Simulation summary

Q: What does r2SCAN+U give for CrAs2O7 (space group P1) (element: Li)?
A: The average binding energy of interstitial Li is 5.00 eV per atom, the V_avg for Li intercalation is 5.00 V, the relative volume change on filling with lithium is 5.1 %, the number of Li atoms inserted per formula unit is 1 and the energy above the convex hull of competing phases when fully loaded with lithium is -14 meV per atom.

Q: What does r2SCAN+U give for vanadyl arsenate (VO(AsO4)) (space group P1) (element: Li)?
A: The average binding energy of interstitial Li is 3.82 eV per atom, the V_avg for Li intercalation is 3.82 V, the relative volume change on filling with lithium is 0.1 %, the number of Li atoms inserted per formula unit is 0.5 and the energy above the convex hull of competing phases when fully loaded with lithium is -3 meV per atom.

Q: What does r2SCAN+U give for CaFeF6 (space group P-1) (element: Li)?
A: The average binding energy of interstitial Li is 6.31 eV per atom, the V_avg for Li intercalation is 6.31 V, the relative volume change on filling with lithium is 6.8 %, the number of Li atoms inserted per formula unit is 1 and the energy above the convex hull of competing phases when fully loaded with lithium is 29 meV per atom.

Q: What does HSE give for LiTi2V2O6 (space group C2/m) (element: Li)?
A: The average binding energy of interstitial Li is 1.52 eV per atom, the V_avg for Li intercalation is 1.52 V, the relative volume change on filling with lithium is 3.0 %, the computed E_g after Li filling is 2.16 eV, the strain ε_max after filling with Li is 1.7 % and the average lithium insertion voltage is 1.52 V.

Q: What does r2SCAN+U give for Li3Co2(PO4)(P2O7) (space group P1) (element: Li)?
A: The average binding energy of interstitial Li is 1.21 eV per atom, the V_avg for Li intercalation is 1.21 V, the relative volume change on filling with lithium is -3.7 % and the number of Li atoms inserted per formula unit is 1.

Q: What does r2SCAN+U give for Cr3O8 (space group P-1) (element: Li)?
A: The average binding energy of interstitial Li is 4.99 eV per atom, the V_avg for Li intercalation is 4.99 V, the relative volume change on filling with lithium is -6.8 %, the energy above the convex hull of competing phases when fully loaded with lithium is -14 meV per atom and the average lithium insertion voltage is 4.99 V.

Q: What does r2SCAN+U give for Co2AsO6 (space group Pnn2) (element: Li)?
A: The average binding energy of interstitial Li is 3.98 eV per atom, the V_avg for Li intercalation is 3.98 V, the relative volume change on filling with lithium is 6.4 %, the number of Li atoms inserted per formula unit is 1 and the energy above the convex hull of competing phases when fully loaded with lithium is 102 meV per atom.

Q: What does r2SCAN+U give for ferric arsenate (FeAsO4) (space group Imma) (element: Li)?
A: The average binding energy of interstitial Li is 3.64 eV per atom, the V_avg for Li intercalation is 3.64 V, the relative volume change on filling with lithium is 6.0 %, the number of Li atoms inserted per formula unit is 0.5 and the average lithium insertion voltage is 3.64 V.

Task: estimate the r2SCAN+U result for FeNbVO6 (space group P42nm) (element: Li).
Answer: average binding energy of interstitial Li 2.31 eV per atom, V_avg for Li intercalation 2.31 V, relative volume change on filling with lithium 12.4 %, number of Li atoms inserted per formula unit 2 and energy above the convex hull of competing phases when fully loaded with lithium 66 meV per atom